Computed values

Compound	Space group	Case	Theory	Pt–Se nearest-neighbour bond length for charge 0 [Å]	off-center distance of the Pt dopant, charge state 0 [Å]	Pt–Se nearest-neighbour bond length for charge -1 [Å]	off-center distance of the Pt dopant, charge state -1 [Å]	Pt–Se nearest-neighbour bond length for charge -2 [Å]	off-center distance of the Pt dopant, charge state -2 [Å]
ordered Mg₀.₁₂₅Zn₀.₈₇₅Se	F4̄3m	Pt_{Mg}, ordered alloy	r2SCAN	2.47	0.22	2.48	0.15	2.46	0.78